When Sr5CaSeTe5 (space group Cm) is calculated with PET-MAD-S 1.6+D3(BJ) (machine-learned potential), the shear modulus (Hill average) is 24.03 GPa, the Young's modulus (Hill average) is 59.69 GPa, the highest zone-centre vibration of the computed cell is 177.2 cm⁻¹, the energy of mixing from Sr6SeTe5 and Ca6SeTe5 in the C2/m structure is 6.315 meV/atom, the Poisson's ratio (Hill average) is 0.242 and the longitudinal speed of sound in a polycrystal is 3.855 km/s.

When TaTiCo4Al10 (space group C2/m) is calculated with r²SCAN+rVV10, the volume is 13.8 Å³ per atom.

We ran HSE12s+SOC on an atomically thin sheet of HfSeH₂ (space group R3̄m) (2 layers) and found that its electron effective mass is 0.64 electron masses.

When Fe₂Co₃Ga (space group C2/m) is calculated with HSE06, the volume is 12.2 Å³ per atom.

We ran HSE06 on NbSn (space group Cmcm) (remark: doubtful: it includes the strain energy of another functional's geometry) and found that its formation energy is -0.14 eV per atom.

We ran r²SCAN+SOC on Hf₄SnC₂Se (space group P6̄m2) and found that its density of states within about 0.2 eV of the Fermi level is 0.302 states/eV per atom.

When a neutral native nitrogen interstitial in ZnGa₂SnN₄ (space group Pmm2) (32-atom cell) is calculated with r²SCAN, the computed widest gap near the Fermi level is 0.558 eV and the computed gap between filled and empty levels is 0.000 eV.

We ran PBEsol on the AuCoS₂ (112̄0) surface (space group R3̄m) (10.0 Å film) and found that its computed band gap is 0.15 eV.